DFT results

TiMoS2Te2 [P-6m2], Sb substituting for Mo, 1 in 4; rev-vdW-DF2; density of electronic states g(E) within roughly 0.4 eV on either side of the Fermi level: 0.595 states/eV per atom
Rh2PtAl [I-4m2], neutral Al-on-Pt antisite, 32-atom cell; rev-vdW-DF2; density of electronic states g(E) within roughly 0.4 eV on either side of the Fermi level: 0.920 states/eV per atom
Ti2Nb3Ge3 [P63/mcm], Ti-site Hf, 1 out of 8; r²SCAN+SOC; density of electronic states g(E) within roughly 0.4 eV on either side of the Fermi level: 0.828 states/eV per atom
Li5Tl2 [R-3m]; DFT (r2SCAN); density of electronic states g(E) within roughly 0.4 eV on either side of the Fermi level: 0.334 states/eV per atom